Simulation summary

LDA predicts that FeRhPtAl (Pmmm) (remark: doubtful: it includes the strain energy of another functional's geometry) has a formation energy per atom of -0.51 eV/atom.
GGA-PBE gives InBAs$_2$ (R3m) a formation energy per atom of 0.27 eV/atom.